First-principles data

r2SCAN predicts that B2 Ir1 V2 in #71 has a formation energy from the elements of -0.6 eV/atom.